| compound | system | functional | remark | log10 of the rate constant of the reaction from the adsorbed state in s⁻¹ (250 °C) |
|---|---|---|---|---|
| bare W(110) slab | reaction Si(OH)(OtBu)3 → Si(OtBu)3* + OH* (Si(OH)(OtBu)3 = tris(tert-butoxy)(hydroxy)silane) at a full inhibitor layer of butanethiol (bound by BuSH → C4H9S* + ½ H2; 6.1 per nm²), less one molecule per cell,, 10 Pa gas pressure, 1.48 nm² cell | transition-state theory on optB88-vdW//r2SCAN+rVV10 | not checked against measurements; a surface atom is drawn up, over an unknown barrier; from a constrained structure, not a true saddle; its electronic state is in doubt; the reference layer relaxed to a lower form; with estimated vibrations | -57.7 |